rhombohedral RbInO2 (R3m, no. 160) | DFT (r2SCAN) | wavenumber of the lowest-lying optical phonon at the Brillouin zone centre (negative if imaginary) 75.98 cm⁻¹ | average κL at 300 K 9.139 W/(m K) | κ_lat ⊥ c at 300 K 10.94 W/(m K) | lattice contribution to the c-axis thermal conductivity at 300 K 5.531 W/(m K) | average lattice thermal conductivity of the isotopically pure crystal at 300 K 9.219 W/(m K)
orthorhombic In5Sn (Cmmm, no. 65) | MACE-MPA-0 (machine-learned potential) (remark: doubtful: it relaxed to a cell whose proportions differ from the given one's by over 8%) | wavenumber of the lowest-lying optical phonon at the Brillouin zone centre (negative if imaginary) 30.09 cm⁻¹
NiCu8 (I4/mmm) | PET-OMat-S (machine-learned potential) | bulk modulus B0 151 GPa
tetragonal LaScGa2 (P4/mmm, no. 123), +1% uniaxial strain along [001], other dimensions held | DFT (PBEsol) | wavenumber of the lowest-lying optical phonon at the Brillouin zone centre (negative if imaginary) 87.25 cm⁻¹
AlSiP (P3m1), -1.5% uniaxial strain along [0001] | DFT (PBEsol) | E_strain 2.286 meV atom⁻¹ | uniaxial tensile stress (negative in compression) -2.380 GPa
tetragonal ZrTiAg (P4/mmm, no. 123), on the lattice of ZrTiCu | r²SCAN-L | near-Fermi-level density of states (DOS, window half-width ≈ 0.2 eV) 0.549 states/eV per atom
alpha′-Ag3In (Pm-3m, no. 221), -1% uniaxial strain along [111] | WC (remark: doubtful: the k-mesh, or the interpolation on it, may be too coarse; without LO-TO splitting) | top zone-centre optical mode 167 cm⁻¹
orthorhombic InGa3P2Bi2 (Amm2, no. 38) | SevenNet-0 (machine-learned potential) (remark: doubtful: it relaxed to a cell whose proportions differ from the given one's by over 8%; without LO-TO splitting) | top zone-centre optical mode 297 cm⁻¹